Computed values

formula & symmetry & method & result \\
\hline
TlTi2Br6 & C2/m & r²SCAN+U+rVV10 shifted to the HSE06 gap & calculated excess of the optical onset over the energy gap 0.03 eV; lowest photon energy with direct absorption coefficient α_dir ≥ 10 μm⁻¹ 0.87 eV; optical absorption coefficient for vertical transitions at a wavelength of 589 nm 0.41 per μm \\
hexagonal AmCl₃ (americium(III) chloride) & P6₃/m & r2SCAN & electron effective mass m* 39.00 m0 \\
monoclinic KPuO₅As & C2/c & r²SCAN shifted to the HSE06 gap & index of refraction for 589 nm light polarized perpendicular to the bc-plane 1.74; n (E ∥ b, λ = 589 nm) 1.79; refractive index n in the crystallographic c direction at λ = 589 nm 2.15 \\
tetragonal Tc₂GdP₂ & I4/mmm & r2SCAN & unscreened Drude plasma energy 4.61 eV; smallest principal Drude plasma energy ħω_p 4.08 eV; lowest plasmon energy 19.97 eV; solar absorptance αs (opaque) 48 %; T_lum (film thickness 10 nm) 30 %; bandwidth of hyperbolic dispersion 0.00 eV \\